v2-sregTM gives Sn7Ge4Si in P3m1 ((0001) in-plane biaxial strain of +0.8%) an electronic density of states near the Fermi level (within about 0.4 eV) of 0.106 states/eV per atom.
LDA gives NbZrB4 in Pmmm (1:1 superlattice) an electronic density of states near the Fermi level (within about 0.4 eV) of 0.246 states/eV per atom.
PBEsol gives SrTaP2O8 in C2/m (on the lattice of SrVP2O8) an electronic density of states near the Fermi level (within about 0.4 eV) of 0.416 states/eV per atom.
PBEsol gives Hf2NbTiCr2N6 in C2 an electronic density of states near the Fermi level (within about 0.4 eV) of 0.417 states/eV per atom, a spin polarization P close to the Fermi level of -1.90 %, an arithmetic mean of the Voigt and Reuss shear moduli of 127.0 GPa, an E_VRH of 329.0 GPa, an ω_max(Γ) of the simulation cell of 676.0 1/cm and a maximum local spin moment of 2.018 μB.
SG4 gives In3Ni3Rh3ScY2 in Imm2 an electronic density of states near the Fermi level (within about 0.4 eV) of 0.659 states/eV per atom and a mixing energy relative to ScRhNiIn and YRhNiIn in the F-43m structure of 1.219 meV per atom.
PBEsol gives AlAgSe2 in Pmn2_1 an electronic density of states near the Fermi level (within about 0.4 eV) of 0.046 states/eV per atom and an ω_max(Γ) of the simulation cell of 418.8 1/cm.
LDA predicts that CuPt3Co2 in P4/mmm has an electronic density of states near the Fermi level (within about 0.4 eV) of 1.067 states/eV per atom, a spin polarization P close to the Fermi level of -45.35 % and a maximum local spin moment of 1.849 μB.
HISS+SOC gives Ti2ZrHf3N6 in P4/mmm an electronic density of states near the Fermi level (within about 0.4 eV) of 0.307 states/eV per atom.
LDA+U predicts that Ba3SrCu2O4Se2 in I4mm has an electronic density of states near the Fermi level (within about 0.4 eV) of 0.365 states/eV per atom.
LDA gives In2CdPt9 in P-3m1 an electronic density of states near the Fermi level (within about 0.4 eV) of 0.757 states/eV per atom.
MS2 predicts that AlB2-type HfB2 in P6/mmm has an electronic density of states near the Fermi level (within about 0.4 eV) of 0.095 states/eV per atom.
PBEsol predicts that Sn3PtBa in I4mm has an electronic density of states near the Fermi level (within about 0.4 eV) of 0.339 states/eV per atom.
PBEsol predicts that RuCo3Sr8 in Pm-3m has an electronic density of states near the Fermi level (within about 0.4 eV) of 1.860 states/eV per atom, a spin polarization P close to the Fermi level of -54.62 %, an arithmetic mean of the Voigt and Reuss shear moduli of 10.52 GPa, an E_VRH of 26.80 GPa, an elastic modulus C11 of 61.92 GPa and an elastic modulus C12 of -1.28 GPa.
optB86b-vdW predicts that MoW2TiSi8 in Cmmm has an electronic density of states near the Fermi level (within about 0.4 eV) of 0.253 states/eV per atom.
BEEF-vdW gives Ti2Nb2SeS in Imma (+3.38% shear strain between [010] and [001]) an electronic density of states near the Fermi level (within about 0.4 eV) of 0.668 states/eV per atom, an E_strain of 1.319 meV per atom and a shear component of the stress tensor of 0.665 GPa.
HSE06 predicts that cubic perovskite SrNbO3 in Pm-3m has an electronic density of states near the Fermi level (within about 0.4 eV) of 0.206 states/eV per atom and an ω_max(Γ) of the simulation cell of 763.6 1/cm.
LDA gives WMo2Ta6Ti3 in Immm an electronic density of states near the Fermi level (within about 0.4 eV) of 1.174 states/eV per atom.
TM gives Mo2ReNbSe8 in Pmm2 (+3% biaxial strain in (010), no Poisson relaxation) an electronic density of states near the Fermi level (within about 0.4 eV) of 0.426 states/eV per atom.
r2SCAN+SOC gives GaAl2Zn6V3 in C2/m ((001) in-plane biaxial strain of -2.25%) an electronic density of states near the Fermi level (within about 0.4 eV) of 0.315 states/eV per atom, an E_strain of 13.71 meV per atom and an average in-plane normal stress (+ tensile, − compressive) of -7.538 GPa.
HSE06 gives Pd2Au7 in P-31m an electronic density of states near the Fermi level (within about 0.4 eV) of 0.276 states/eV per atom.
MS-B86bl predicts that NbZrSe4 in P2/m has an electronic density of states near the Fermi level (within about 0.4 eV) of 0.443 states/eV per atom.
optB88-vdW predicts that AgAu5Zn4 in C2/m has an electronic density of states near the Fermi level (within about 0.4 eV) of 0.251 states/eV per atom.
r2SCAN gives GaTa in P2_1/m an electronic density of states near the Fermi level (within about 0.4 eV) of 0.245 states/eV per atom.
r2SCAN gives Sn5Ge4Si3 in Cm an electronic density of states near the Fermi level (within about 0.4 eV) of 0.121 states/eV per atom.